* PbSiCSn in Pmm2, +2% uniaxial strain along [010], other dimensions held: LDA calculated band gap 0.0 eV
* cubic Li₃Sb, fixed Li₃Bi cell: vdW-DF-C09 shear modulus (Hill average) 23.31 GPa, Young's modulus (Hill average) 53.45 GPa, elastic constant C11 36.58 GPa, elastic constant C12 19.50 GPa, elastic constant C44 44.40 GPa